Computed values

r²SCAN run on hexagonal intermetallic LaAgSn [No. 186] finished: formation enthalpy = -0.7 eV/atom